The (11-20) surface plane of Co4NiCu (P3m1, No. 156) (6.1 Å thick film) was studied in vdW-DF, where its calculated E_gap equals 0.0 eV.